DFT results

When orthorhombic CCoO₃ in Pnma (T/K = 300) is calculated with r2SCAN+U, the lattice thermal conductivity is 6.6 W/(m K), the isotopically pure lattice thermal conductivity is 6.6 W/(m K), the lattice thermal conductivity in 100 nm grains is 5.0 W/(m K), the lattice thermal diffusivity is 2.5 mm²/s, the isochoric heat capacity is 2.66 MJ/(m³ K) and the heat capacity weighted anharmonic linewidth percent of frequency is 1.8.
We ran r²SCAN on tetragonal AgAlGeO₄ in I4̄ (T/K = 600) and found that its lattice thermal conductivity (a) is 1.7 W/(m K), its lattice thermal conductivity (b) is 1.7 W/(m K) and its lattice thermal conductivity (c) is 1.4 W/(m K).
We ran r²SCAN on monoclinic HfO₄Zn₂ in C2/m (T/K = 600) and found that its lattice thermal conductivity (a) is 4.1 W/(m K), its lattice thermal conductivity (b) is 7.6 W/(m K) and its lattice thermal conductivity (c) is 5.7 W/(m K).
We ran r2SCAN+rVV10 on rhombohedral AlSbTeZn in R3m (T/K = 300) and found that its lattice thermal conductivity (a) is 17 W/(m K), its lattice thermal conductivity (b) is 17 W/(m K) and its lattice thermal conductivity (c) is 15 W/(m K).